{"compound": "Sc3Sb2Te", "space_group": "P63/mmc", "system": "neutral Te-on-Sc antisite (next to 6 Sb), 48-atom cell", "method": "HSE", "density of states N(E) averaged over approximately E_F ± 0.4 eV [states/eV per atom]": 0.438}